First-principles data

With r2SCAN, we obtain for GaNaTe2 (space group P-4m2, no. 115) ((001) plane strained biaxially by +1%) a calculated smallest direct gap of 0.746 eV.

Calculations on Cd3ZnSeTe3 (space group R3m, no. 160) with SCAN+rVV10 yield a calculated smallest direct gap of 0.410 eV.

With PBEsol, we obtain for AlYO2S (space group P4mm, no. 99) ((001)-plane biaxial strain: -3.6%, cell clamped out of plane) a calculated smallest direct gap of 3.543 eV.

With HSE06+D3(BJ), we obtain for SrBi2S4 (space group R-3m) a calculated smallest direct gap of 1.662 eV.

Calculations on Al4Ga4Sb5As3 (space group P3m1, no. 156) with HSE06 yield a calculated smallest direct gap of 0.253 eV.

With HSE06, we obtain for CaBAsO5 (space group P3_121, no. 152) (in the unit cell of CaBPO5) a calculated smallest direct gap of 5.349 eV.

With DSH, we obtain for zirconium germanate (space group P4/nbm, no. 125) ((001) plane strained biaxially by +2%) a calculated smallest direct gap of 6.189 eV.

With HSE06, we obtain for Hg2Cu4SiGeS4Se4 (space group P1, no. 1) ((010) plane strained biaxially by -2.4%) a calculated smallest direct gap of 1.131 eV, an elastic strain energy of 10.61 meV/atom and a mean in-plane normal stress in the tension-positive convention of -3.237 GPa.

Calculations on AlGaSe3 (space group Cmc2_1, no. 36) (uniaxial strain ∥ [001]: +1%) with HSE06+D3(BJ) yield a calculated smallest direct gap of 1.793 eV.

Calculations on BaCaTi2O6 (space group P4/mmm) with GW (G0W0 from HSE06) yield a calculated smallest direct gap of 3.670 eV.

With r2SCAN, we obtain for VNa2KSe4 (space group I-42m, no. 121) a calculated smallest direct gap of 1.193 eV.

With QSGW, we obtain for Zn2Sb2O7 (space group C2/m, no. 12) a calculated smallest direct gap of 5.287 eV.

With evGW@r2SCAN, we obtain for barium hexafluorostannate (space group Fm-3m, no. 225) ((111) plane strained biaxially by +1.6%) a calculated smallest direct gap of 11.85 eV.

With OFR2, we obtain for C12H14N4O6Hg (space group P-1, no. 2) a calculated smallest direct gap of 2.252 eV.

With HSE06, we obtain for CuAuO (space group P2_1/m, no. 11) ((100) plane strained biaxially by -0.5%) a calculated smallest direct gap of 1.482 eV.

Calculations on Cs2Rb2KCuSb2 (space group R-3m) (+2% biaxial strain in the (10-10) plane, other dimensions held) with HSE06 yield a calculated smallest direct gap of 1.260 eV, an elastic strain energy of 3.413 meV/atom and a mean in-plane normal stress in the tension-positive convention of 0.647 GPa.

Calculations on Cr2AgScO8 (space group I-4m2, no. 119) (under an applied pressure of 8 GPa) with PBEsol yield a calculated smallest direct gap of 0.310 eV.

With HISS, we obtain for Ga2PbSe2Te2 (space group Cccm, no. 66) (in the unit cell of BaGa2Se2Te2) a calculated smallest direct gap of 2.227 eV.

Calculations on C10H9N3 (space group P-1, no. 2) (under an applied pressure of 0.5 GPa) with DD-RSH-CAM yield a calculated smallest direct gap of 5.192 eV.

With HSE06, we obtain for LiLuBaTe3 (space group P2_1/m, no. 11) a calculated smallest direct gap of 1.606 eV.

With r2SCAN0, we obtain for rhombohedral indium(III) oxide a calculated smallest direct gap of 3.881 eV. In experiments on In2O3 (cubic, Ia-3), the band gap is 2.8 eV.

With vdW-DF, we obtain for SiSn (space group I-4, no. 82) a calculated smallest direct gap of 0.740 eV.

Calculations on Ag2B2S2TeSe (space group C2, no. 5) with DD-RSH-CAM+SOC yield a calculated smallest direct gap of 2.367 eV.

Calculations on Be2Zn3S5 (space group R3m) (at 5 GPa) with LAK yield a calculated smallest direct gap of 4.152 eV.